Simulation summary

MnTiF6 (Fm-3m) / LAK / maximum atom-resolved spin moment: 4.614 Bohr magnetons
MgSnZn3O5 (Imm2) / DFT (LDA) / density of states N(E) averaged over approximately EF ± 0.2 eV: 0.035 states/eV per atom
NaAl2BiO6 (R3) / r²SCAN+D3(BJ)-ATM / average electron effective mass: 0.40 m0
AgCuHgGeSe4 (I-4) / PET-OMAD-S (machine-learned potential) (remark: without LO-TO splitting) / highest-frequency Γ mode without LO–TO splitting: 253 1/cm
SnS2 (Pbca) / GLLB-SC / calculated energy gap: 0.9 eV [experimental value: SnS2 (hexagonal, P-3m1): band gap = 2.22 eV (300 K)]
BaCo2Sb2 (I4/mmm) / DFT-r2SCAN / magnetic moment: 0.4 μB/atom
AgInTe2 (I-42d) / r²SCAN+rVV10 (remark: doubtful: it includes the strain energy of another functional's geometry) / formation energy per atom: -0.3 eV/atom [experimental value: formation enthalpy = -123 kJ/mol, or -0.3187 eV/atom]
KC4N3 (P-1) / DFT-r2SCAN / ε(0): 4
tetragonal PbO / rev-vdW-DF2 / frequency of the lowest Γ-point optical mode (negative values denote imaginary frequencies): 81.73 1/cm / average κL at 300 K: 6.878 W m-1 K-1 / lattice thermal conductivity perpendicular to the c axis at 300 K: 9.623 W m-1 K-1 / lattice thermal conductivity κL along c at 300 K: 1.389 W m-1 K-1 / isotropic average of the lattice thermal conductivity tensor at 300 K in the absence of isotopic disorder: 6.886 W m-1 K-1 [experimental value: PbO (phase not stated): thermal conductivity = 2.77 W/(m K) (ceramic, 311 K, bulk density 7.98 g/cm3, not fully dense), thermal conductivity = 2.77 W/(m K) (ceramic, 310.9 K, bulk density 7.98 g/cm3)]
Cs2Co4Se3S (Amm2) / SevenNet-l3i5 (machine-learned potential) / frequency of the lowest Γ-point optical mode (negative values denote imaginary frequencies): 36.55 1/cm
PtPdPb4 (P4/mmm) / DFT-HSE06 / bulk modulus B: 73 GPa
Li5InO4 (C2/m) / r²SCAN+D3(BJ) / average electronic part of the relative permittivity: 3.232 / isotropically averaged refractive index n(λ → ∞): 1.798